Simulation summary

* amorphous In2O3, O atom (bonded to 4 In; 3.52 Å from the defect) at an O vacancy holding one H (charge +1; as H on metal; the missing O was bonded to 4 In; nearest metals In at 2.0 Å, In at 2.4 Å, In at 2.5 Å, In at 2.6 Å and In at 3.4 Å): r2SCAN meta-GGA (remark: such values missed their lab check; a learned potential made the glass) electric quadrupole coupling constant C_Q of the O-17 nucleus -1.17 MHz, electric-field-gradient (EFG) asymmetry η 0.54